DFT results

PBEsol predicts that a substitutional Ge impurity at the C site (Ge_{C}) (site 5 of 8) in TaSiC2 in Cm (substituted fraction x = 1/24) (remark: doubtful: it relaxed to a cell whose proportions differ from the given one's by over 8%) has a substitution energy of 2.70 eV.